{"compound": "6H-SiC", "space_group": "P63mc", "system": "started as P63mc (form 2)", "method": "GGA-PBE", "remark": "doubtful: it includes the strain energy of another functional's geometry", "energy per atom referenced to the R3m structure [meV/atom]": -0.32}